Calculated properties

PBE0 gives SrCd3O4 (R-3c) an atomic volume of 14.0 Å3/atom.

hybrid DFT (HSE06) gives Ag1 Ga1 Te4 Tl4 (#111) a computed band gap E$_{g}$ of 0.63 eV.

DFT (r2SCAN) gives CoNi2Cu (P4/mmm) a highest magnetic moment on any atom of 2.08 μ_B, a saturation magnetisation μ_0M_s of 0.87 T, an abs((N_↑ − N_↓)/(N_↑ + N_↓)) at E$_{F}$ of 61 % and an E(lowest non-FM order) − E(FM) of 54 meV per magnetic atom.

DFT (r2SCAN) predicts that Nb2CN (R-3m) has an inverse absorption coefficient α⁻¹ at 30.4 nm from time-dependent density functional theory of 6.6 nm, an inverse absorption coefficient α⁻¹ at 58.4 nm from time-dependent density functional theory of 5.3 nm, a reflectance at a wavelength of 30.4 nm from time-dependent density functional theory of 3.26 % and a reflectance at a wavelength of 58.4 nm from time-dependent density functional theory of 28.5 %.

r2SCAN+rVV10 predicts that the (100) Ga4 Ge1 Se4 surface (#82) has a specific surface energy of 0.70 J m-2.

DFT (r2SCAN) gives Au1 In1 Zr1 (#216) (temperature: 300) a largest eigenvalue of κ$_{lat}$ (r2SCAN, phonon BTE, T = 300 K) of 12.73 W m-1 K-1, an average lattice thermal conductivity κ$_{L}$ at room temperature without isotope scattering (Boltzmann transport equation, r2SCAN) of 12.84 W m-1 K-1, a four-phonon (4ph) share of scattering among the phonons responsible for heat transport at room temperature from the Peierls–Boltzmann equation in r2SCAN of 6.0 %, a MFP below which phonons contribute 50% of κ$_{lat}$ at room temperature (r²SCAN, BTE) of 72.3 nm, an a-axis lattice thermal conductivity at room temperature (r2SCAN, phonon BTE) of 12.73 W m-1 K-1 and a b-axis lattice thermal conductivity at room temperature from the Boltzmann transport equation with r2SCAN of 12.73 W m-1 K-1.

DFT (r2SCAN) gives the (10$\bar{1}$2) ordered W$_{0.5}$Mo$_{1.5}$N$_{3}$ surface (#193) a specific surface energy of 2.27 J m-2.

r2SCAN+rVV10 predicts that Al1 C3 Zr4 (#194) has a shear modulus μ of 127 GPa and a Young's modulus of elasticity of 303 GPa.

DD-RSH-CAM with spin-orbit coupling gives Cs2PbCdBr3Cl3 (R3) a computed band gap E$_{g}$ of 4.20 eV.

DFT (r2SCAN) gives Hf1 Si1 Ti1 (#189) a resistivity ρ at 300 K of 27.6 micro-ohm cm.

Boltzmann equation in r2SCAN gives O3 Ra1 Si1 (#2) (temperature: 300) a ⟨Γ/ω⟩ (phonon BTE, r2SCAN, 300 K) of 9.49 %.

DFT (r2SCAN) predicts that Dy1 Mg2 Rh3 (#123) has a D$_{calc}$ of 8.79 g/cm^3, an energy above the convex hull of competing phases of 38 meV/atom and a total DOS at the Fermi energy of 0.40 per eV per atom.